DFT results

The reaction HfCl4 → HfCl3* + Cl* at a full inhibitor layer of diethyl sulfide (bound by Et2S → C2H5S* + C2H5*; 2.7 per nm²), less one molecule per cell, on clean (110) facet of W (1.48 nm² periodic slab, gas held at 10 Pa) was studied in transition-state theory on rev-vdW-DF2//r2SCAN+rVV10 (remark: not checked against measurements; with estimated vibrations), where its Arrhenius activation energy of the reaction from the adsorbed state (250 °C) equals 0.39 eV, its log10 of the rate constant of the reaction from the adsorbed state in s⁻¹ (250 °C) equals 9.4, its log10 of the reverse rate constant in s⁻¹ (250 °C) equals 11.7 and its log10 of the forward rate per site in s⁻¹, ignoring the reverse reaction (250 °C) equals 4.1.
Within transition-state theory on HSE06-D3(BJ)//r2SCAN+rVV10, the reaction Ru(tmm)(CO)3 → Ru(tmm)(CO)2* + CO (Ru(tmm)(CO)3 = tricarbonyl(trimethylenemethane)ruthenium) at a full inhibitor layer of acetic acid (bound by AcOH + OH* → C2H3O2* + H2O; 3.4 per nm²) on model native oxide of W: a-WO₃, 4.1 OH nm⁻² (1.46 nm² periodic slab, gas held at 10 Pa) (remark: not checked against measurements; from a constrained structure, not a true saddle; one patch of a glass that a learned potential made; with estimated vibrations) is found to have a Arrhenius activation energy of the reaction from the adsorbed state (250 °C) of 1.66 eV, a log10 of the rate constant of the reaction from the adsorbed state in s⁻¹ (250 °C) of -3.0, a log10 of the reverse rate constant in s⁻¹ (250 °C) of 8.8 and a log10 of the reaction probability per collision (250 °C) of -14.4.
The reaction O-H* + Hf(NMe2)4 → O-Hf(NMe2)3* + HNMe2 (Hf(NMe2)4 = tetrakis(dimethylamido)hafnium) at a full inhibitor layer of ethanethiol (bound by EtSH + OH* → C2H5S* + H2O; 3.3 per nm²) on amorphous HfO2 with 6.7 OH per nm² (1.19 nm² cell, gas at 10 Pa) was studied in transition-state theory on rev-vdW-DF2//r2SCAN+rVV10 (remark: not checked against measurements; from a constrained structure, not a true saddle; one patch of a glass that a learned potential made; with estimated vibrations), where its Arrhenius activation energy of the reaction from the adsorbed state (250 °C) equals 1.10 eV, its log10 of the rate constant of the reaction from the adsorbed state in s⁻¹ (250 °C) equals 4.9, its log10 of the reverse rate constant in s⁻¹ (250 °C) equals 6.3 and its log10 of the reaction probability per collision (250 °C) equals -15.2.
Within transition-state theory on rev-vdW-DF2//r2SCAN+rVV10, the reaction O-H* + SiHCl3 → O-SiHCl2* + HCl on amorphous Si₂N₂O surface terminated with 1.7 NH₂, 3.4 OH and 3.4 NH groups per nm² (1.18 nm² periodic slab, gas held at 10 Pa) (remark: this method missed its lab check on sticking probabilities; includes a surface proton's move; its edge-sharing tetrahedra may be unusually reactive; one patch of a glass that a learned potential made; the slab has a lower form) is found to have a Arrhenius activation energy of the reaction from the adsorbed state (250 °C) of 0.18 eV and a log10 of the rate constant of the reaction from the adsorbed state in s⁻¹ (250 °C) of 10.7.
Within transition-state theory on rev-vdW-DF2//r2SCAN+rVV10, the reaction Ru(CO)3(tmm·H)* + H2 → Ru(CO)2(tmm·H)(H2)* + CO on amorphous Al2O3 with 7.2 OH per nm², carrying the product of O-H* + Ru(tmm)(CO)3 → O-Ru(CO)3(tmm·H)* (1.11 nm² cell, gas at 10 Pa) (remark: not checked against measurements; a higher saddle may lie on the way; a lower path may exist; one patch of a glass that a learned potential made; the ligand could probably leave far faster unaided; the precursor's own reaction is doubtful; the saddle covers only part of the step; the saddle may be that of another motion; the slab has a lower form; with estimated vibrations) is found to have a Arrhenius activation energy of the reaction from the adsorbed state (250 °C) of 1.43 eV, a log10 of the rate constant of the reaction from the adsorbed state in s⁻¹ (250 °C) of 0.6, a log10 of the reverse rate constant in s⁻¹ (250 °C) of 10.6 and a log10 of the reaction probability per collision (250 °C) of -12.2.
Within transition-state theory on optB88-vdW//r2SCAN+rVV10, the reaction O-H* + Ru(C6H6)(chd) → O-Ru(C6H6)(chd·H)* (Ru(C6H6)(chd) = (benzene)(1,3-cyclohexadiene)ruthenium) at a full inhibitor layer of bis(dimethylamino)dimethylsilane (bound by SiMe2(NMe2)2 + H* → SiC4H12N* + C2H7N; 2.1 per nm²) on non-crystalline SiO₂ with 4.1 surface OH groups per square nanometer (1.45 nm² periodic slab, gas held at 10 Pa) (remark: not checked against measurements; one patch of a glass that a learned potential made; the slab has a lower form; with estimated vibrations) is found to have a Arrhenius activation energy of the reaction from the adsorbed state (250 °C) of 2.07 eV, a log10 of the rate constant of the reaction from the adsorbed state in s⁻¹ (250 °C) of -7.4, a log10 of the reverse rate constant in s⁻¹ (250 °C) of 6.7 and a log10 of the forward rate per site in s⁻¹, ignoring the reverse reaction (250 °C) of -12.3.
Within transition-state theory on HSE06-D3(BJ)//r2SCAN+rVV10, the reaction N-H* + Si2H6 → N-SiH2(SiH3)* + H2 on amorphous Si₃N₄ with surface densities of 4.3 NH₂ and 4.3 NH per nm² (1.16 nm² periodic slab, gas held at 10 Pa) (remark: r2SCAN+rVV10 missed its lab check on sticking probabilities; a lower path may exist; its edge-sharing tetrahedra may be unusually reactive; one patch of a glass that a learned potential made; the slab has a lower form) is found to have a Arrhenius activation energy of the reaction from the adsorbed state (250 °C) of 1.24 eV, a log10 of the rate constant of the reaction from the adsorbed state in s⁻¹ (250 °C) of -0.5, a log10 of the reverse rate constant in s⁻¹ (250 °C) of -5.0 and a log10 of the reaction probability per collision (250 °C) of -11.2.
The reaction Mo(CO)6 → Mo(CO)5* + CO on Si(100)-(2×1):Cl with one Cl per dimer atom (1.18 nm² periodic slab, gas held at 10 Pa) was studied in transition-state theory on optB88-vdW//r2SCAN+rVV10 (remark: r2SCAN+rVV10 missed its lab check on sticking probabilities), where its Arrhenius activation energy of the reaction from the adsorbed state (250 °C) equals 1.45 eV, its log10 of the rate constant of the reaction from the adsorbed state in s⁻¹ (250 °C) equals -0.5, its log10 of the reverse rate constant in s⁻¹ (250 °C) equals 7.4 and its log10 of the reaction probability per collision (250 °C) equals -13.8.
Within transition-state theory on rev-vdW-DF2//r2SCAN+rVV10, the reaction [C6H5S]* + Ru(EtCp)2 → EtCp* + [C6H5S]Ru(EtCp) (Ru(EtCp)2 = bis(ethylcyclopentadienyl)ruthenium) at a full inhibitor layer of benzenethiol (bound by PhSH → C6H5S* + ½ H2; 2.8 per nm²) on bare (100) face of TiN (1.78 nm² periodic slab, gas held at 10 Pa) (remark: not checked against measurements; from a constrained structure, not a true saddle; the constraint may raise the top; the products lie above the transition state; with estimated vibrations) is found to have a Arrhenius activation energy of the reaction from the adsorbed state (250 °C) of 2.69 eV, a log10 of the rate constant of the reaction from the adsorbed state in s⁻¹ (250 °C) of -12.4 and a log10 of the reaction probability per collision (250 °C) of -25.9.
The reaction Al(iBu)3 → C12H26Al* + H* (by C-H scission; Al(iBu)3 = triisobutylaluminium) on clean (110) facet of Mo (1.54 nm² periodic slab, gas held at 10 Pa) was studied in transition-state theory on rev-vdW-DF2//r2SCAN+rVV10 (remark: this method missed its lab check on sticking probabilities; a lower path may exist; with estimated vibrations), where its Arrhenius activation energy of the reaction from the adsorbed state (250 °C) equals 0.41 eV, its log10 of the rate constant of the reaction from the adsorbed state in s⁻¹ (250 °C) equals 9.3, its log10 of the reverse rate constant in s⁻¹ (250 °C) equals 4.9 and its log10 of the reaction probability per collision (250 °C) equals 0.0.
Within transition-state theory on optB88-vdW//r2SCAN+rVV10, the reaction AlH3(NMe3) → AlH2(NMe3)* + H* (AlH3(NMe3) = trihydrido(trimethylamine)aluminium) at a full inhibitor layer of aniline (bound by aniline → C6H6N* + ½ H2; 1.9 per nm²), less one molecule per cell, on bare Ru(0001) (1.57 nm² cell, gas at 10 Pa) (remark: not checked against measurements; with estimated vibrations) is found to have a Arrhenius activation energy of the reaction from the adsorbed state (250 °C) of 0.17 eV, a log10 of the rate constant of the reaction from the adsorbed state in s⁻¹ (250 °C) of 11.5 and a log10 of the reaction probability per collision (250 °C) of 0.0.
Within transition-state theory on r2SCAN+rVV10, the reaction HfCp(NMe2)3 → C11H22HfN3* + H* (by C-H scission; HfCp(NMe2)3 = (cyclopentadienyl)tris(dimethylamido)hafnium) at a full inhibitor layer of pyrrole (bound by pyrrole → C4H4N* + ½ H2; 4.0 per nm²), less one molecule per cell, on clean (111) facet of Cu (1.48 nm² periodic slab, gas held at 10 Pa) (remark: not checked against measurements; with estimated vibrations) is found to have a Arrhenius activation energy of the reaction from the adsorbed state (250 °C) of 0.57 eV, a log10 of the prefactor of the reaction from the adsorbed state in s⁻¹ (250 °C) of 12.7, a log10 of the rate constant of the reaction from the adsorbed state in s⁻¹ (250 °C) of 7.2 and a log10 of the reaction probability per collision (250 °C) of -1.7.
Within transition-state theory on optB88-vdW//r2SCAN+rVV10, the reaction [C4H11O3P]* + Ru(tmm)(CO)3 → [C4H11O3P]Ru(tmm)(CO)2* + CO (Ru(tmm)(CO)3 = tricarbonyl(trimethylenemethane)ruthenium) at a full inhibitor layer of butylphosphonic acid (bound by BuPO3H2 + OH* → PC4H10O3* + H2O; 3.4 per nm²) on non-crystalline TiO₂ with 4.1 surface OH groups per square nanometer (1.46 nm² periodic slab, gas held at 10 Pa) (remark: not checked against measurements; an unconfirmed saddle; one patch of a glass that a learned potential made; with estimated vibrations) is found to have a Arrhenius activation energy of the reaction from the adsorbed state (250 °C) of 1.63 eV, a log10 of the rate constant of the reaction from the adsorbed state in s⁻¹ (250 °C) of -3.0, a log10 of the reverse rate constant in s⁻¹ (250 °C) of 9.8 and a log10 of the reaction probability per collision (250 °C) of -12.5.
The reaction Hf(NMe2)4 → C8H23HfN4* + H* (by C-H scission; Hf(NMe2)4 = tetrakis(dimethylamido)hafnium) at a full inhibitor layer of bis(dimethylamino)dimethylsilane (bound by SiMe2(NMe2)2 → SiC6H17N2* + ½ H2; 1.2 per nm²), less one molecule per cell, on clean (111) facet of Pt (1.67 nm² periodic slab, gas held at 10 Pa) was studied in transition-state theory on r2SCAN+rVV10 (remark: not checked against measurements; with estimated vibrations), where its Arrhenius activation energy of the reaction from the adsorbed state (250 °C) equals 0.98 eV, its log10 of the prefactor of the reaction from the adsorbed state in s⁻¹ (250 °C) equals 13.1, its log10 of the rate constant of the reaction from the adsorbed state in s⁻¹ (250 °C) equals 3.7, its log10 of the reverse rate constant in s⁻¹ (250 °C) equals 1.6 and its log10 of the reaction probability per collision (250 °C) equals 0.0.
The reaction O-H* + MoF6 → O-MoF5* + HF on 4H-SiC(0001) with each outermost Si atom capped by a single OH (0.98 nm² periodic slab, gas held at 10 Pa) was studied in transition-state theory on HSE06-D3(BJ)//r2SCAN+rVV10 (remark: r2SCAN+rVV10 missed its lab check on sticking probabilities; a higher saddle may lie on the way; an electron probably moves on adsorption; its electronic state is in doubt; on the hexagonally stacked one of this polytype's two terraces), where its Arrhenius activation energy of the reaction from the adsorbed state (250 °C) equals 0.15 eV and its log10 of the rate constant of the reaction from the adsorbed state in s⁻¹ (250 °C) equals 8.4.
The reaction O-H* + SiMe3(NMe2) → O-SiMe3* + HNMe2 (SiMe3(NMe2) = (dimethylamino)trimethylsilane) on hydroxylated hexagonal La2O3(0001), with 10.0 OH per nm² (1.20 nm² cell, gas at 10 Pa) was studied in transition-state theory on optB88-vdW//r2SCAN+rVV10 (remark: r2SCAN+rVV10 missed its lab check on sticking probabilities; the slab has a lower form; the surface has many forms, and lower ones may exist), where its Arrhenius activation energy of the reaction from the adsorbed state (250 °C) equals 1.04 eV, its log10 of the rate constant of the reaction from the adsorbed state in s⁻¹ (250 °C) equals 0.6, its log10 of the reverse rate constant in s⁻¹ (250 °C) equals -9.0 and its log10 of the reaction probability per collision (250 °C) equals -9.9.
Within transition-state theory on optB88-vdW//r2SCAN+rVV10, the reaction HfCl4 → HfCl3* + Cl* at a full inhibitor layer of aniline (bound by aniline + OH* → C6H6N* + H2O; 4.2 per nm²), less one molecule per cell, on OH-covered Cu₂O(100) (5.6 bridging OH per nm²), a model for native Cu oxide (1.43 nm² periodic slab, gas held at 10 Pa) (remark: not checked against measurements; a lower path may exist; from a constrained structure, not a true saddle; the top may be a constrained point on the way into the layer; with estimated vibrations) is found to have a Arrhenius activation energy of the reaction from the adsorbed state (250 °C) of 0.66 eV, a log10 of the rate constant of the reaction from the adsorbed state in s⁻¹ (250 °C) of 7.1, a log10 of the reverse rate constant in s⁻¹ (250 °C) of 1.6 and a log10 of the forward rate per site in s⁻¹, ignoring the reverse reaction (250 °C) of 4.1.
The reaction CoCp2 → C10H9Co* + H* (by C-H scission; CoCp2 = bis(cyclopentadienyl)cobalt) at a full inhibitor layer of bis(dimethylamino)dimethylsilane (bound by SiMe2(NMe2)2 → SiC6H17N2* + ½ H2; 0.7 per nm²) on clean (0001) facet of Co (1.47 nm² periodic slab, gas held at 10 Pa) was studied in transition-state theory on optB88-vdW//r2SCAN+rVV10 (remark: not checked against measurements; its electronic state is in doubt; with estimated vibrations), where its Arrhenius activation energy of the reaction from the adsorbed state (250 °C) equals 0.12 eV, its log10 of the rate constant of the reaction from the adsorbed state in s⁻¹ (250 °C) equals 10.0, its log10 of the reverse rate constant in s⁻¹ (250 °C) equals 5.5 and its log10 of the reaction probability per collision (250 °C) equals 0.0.
The reaction [C4H9O3P]H* + Ru(EtCp)2 → [C4H9O3P]Ru(EtCp)* + EtCpH (Ru(EtCp)2 = bis(ethylcyclopentadienyl)ruthenium) at a full inhibitor layer of butylphosphonic acid (bound by BuPO3H2 + OH* → PC4H10O3* + H2O; 4.7 per nm²), less one molecule per cell, on amorphous Ta2O5 with 4.7 OH per nm² (1.27 nm² cell, gas at 10 Pa) was studied in transition-state theory on HSE06-D3(BJ)//r2SCAN+rVV10 (remark: not checked against measurements; from a constrained structure, not a true saddle; one patch of a glass that a learned potential made; the reference layer relaxed to a lower form; the slab has a lower form; with estimated vibrations), where its Arrhenius activation energy of the reaction from the adsorbed state (250 °C) equals 1.21 eV, its log10 of the rate constant of the reaction from the adsorbed state in s⁻¹ (250 °C) equals 0.4 and its log10 of the reaction probability per collision (250 °C) equals -17.3.